rocksalt rubidium iodide (Fm-3m, No. 225), at a pressure of 1 GPa by DFT-PBE -> static dielectric constant 4.9 [measured: RbI (Fm-3m) at ambient pressure: static permittivity 4.91 (290 K)]
ordered Hf0.5Zr0.5O2 (I-4m2, No. 119) by DFT (r2SCAN) -> static dielectric constant 13.9 [measured: Hf0.5Zr0.5O2 (alloy): static permittivity 61 (10 nm film, 1 kHz, zero bias, oxygen-deficient (0.1 s ozone dose), mixed orthorhombic/tetragonal, small-signal capacitance)]
Ge1 O4 Ti1 (F-43m, No. 216) by DFT-PBE -> static dielectric constant 5.3
scandium orthotantalate (I-4m2, No. 119) by DFT-PBEsol -> static dielectric constant 30.5
ordered In0.5Sc0.5N (P3m1, No. 156), at the lattice parameters of InAlN2 by DFT-PBEsol -> static dielectric constant 10.9
Cd1 Hg1 S4 Zn2 (P3m1, No. 156), (0001)-plane biaxial strain: -3% by DFT-PBE (remark: doubtful) -> static dielectric constant 12.1
Ge3SiO8 (Cmmm), +2% biaxial strain in the (001) plane by DFT-PBEsol -> static dielectric constant 15.3
ordered Mg0.5Zn0.5O (P3m1, No. 156) by DFT-PBE -> static dielectric constant 7.9